Compound	Space group	System	Theory	Remark	Result
KScS2	P63/mmc	-	HSE06	-	electron effective mass 0.67 electron masses
Al2InN3	Amm2, orthorhombic	-	r2SCAN	-	calculated band gap 1.9 eV
AlMnNb	P6_3/mmc, hexagonal	opposite spins on successive (0001) layers	r2SCAN	-	volume 16 Å³ per atom
In6P3AsSb2	P3m1, trigonal	-1% axial strain in the [0001] direction	r2SCAN	-	lattice constant a 4.361 Å; lattice constant c 21.19 Å; density 5.235 g/cm³; mean distance to the nearest neighbour 2.607 Å; shortest distance from P to its first shell of neighbours 2.539 Å; longest distance from P to its first shell of neighbours 2.626 Å
CsBH2F2	P-4m2, tetragonal	ordered Pmm2 structure with 67% unlike-atom pairs	rSCAN	doubtful: it includes the strain energy of another functional's geometry	energy relative to the Imm2 order 4.235 meV/atom
CsCrTe2	R3m	+0.5% biaxial strain in the (0001) plane	PBEsol	-	mean in-plane stress, positive in tension 0.349 GPa
MnIrO4	P2/m	+2% biaxial strain in the (100) plane, other dimensions held	r2SCAN+rVV10	doubtful	mean distance to the nearest neighbour 1.951 Å; shortest distance from Mn to its first shell of neighbours 1.927 Å; longest distance from Mn to its first shell of neighbours 1.961 Å
In6P4AsSb	P3m1	-2% biaxial strain in the (0001) plane	PET-MAD-S 1.6 (machine-learned potential)	-	volume 27 Å³ per atom
TaWMo2C4	P3m1	+2% biaxial strain in the (0001) plane, other dimensions held	MACE-MPA-0 (machine-learned potential)	-	energy relative to the unstrained cell 21.59 meV/atom; mean in-plane stress, positive in tension 15.60 GPa
LuPt5	P6/mmm	-	vdW-DF-cx	-	density of states within about 0.2 eV of the Fermi level 0.745 states/eV per atom
Ca2TiSe4	Cmmm	-	SevenNet-l3i5 (machine-learned potential)	-	bulk modulus 38 GPa
Zr4N5	C2/m, monoclinic	-	r2SCAN	-	formation energy -1.9 eV per atom
HfC12	Fm-3m, cubic	-	PBEsol	-	volume 7 Å³ per atom
Pb3Y	Pm-3m, cubic	-	PBEsol	without LO-TO splitting	highest zone-center phonon 124 cm⁻¹
ordered HgSnAs0.5Sb1.5	Amm2, orthorhombic	-	PBEsol	-	density of states within about 0.4 eV of the Fermi level 0.260 states/eV per atom; energy relative to the C2 order 32.35 meV/atom
GaB2N2As	Fmm2, orthorhombic	-	rev-vdW-DF2	-	volume 12 Å³ per atom
ordered GaAs0.75Sb0.25	P-4m2, tetragonal	in the In4As3Sb lattice	r2SCAN	-	mean distance to the nearest neighbour 2.681 Å; mean distance from the Ga site to its 4 nearest neighbours 2.696 Å
Sn2InAu9	P-6m2, hexagonal	-	r2SCAN	-	volume 21 Å³ per atom
Ni7Si	Fm-3m, cubic	-	PBEsol	-	volume 10 Å³ per atom
CuOF	C2/m, monoclinic	-	r2SCAN	doubtful	volume 12 Å³ per atom
bcc Mo	-	-	r2SCAN	-	density of states within about 0.2 eV of the Fermi level 0.570 states/eV per atom; mean Fermi velocity 8.379 10⁵ m/s
Co2Ni3	C2/c, monoclinic	-	HSEsol	-	magnetic moment 1.2 μB per atom
Ni4PdPt3	P4mm, tetragonal	-	PBEsol+SOC	-	density of states within about 0.2 eV of the Fermi level 1.581 states/eV per atom; largest spin moment on one atom 0.730 μB; largest orbital moment on one atom, in size 0.070 μB
Y2LaCaTe4	Imma, orthorhombic	ordered Imma structure with 62% unlike-atom pairs	PET-OMat-S (machine-learned potential)	-	transverse speed of sound in a polycrystal 1.934 km/s; elastic Debye temperature 204.5 K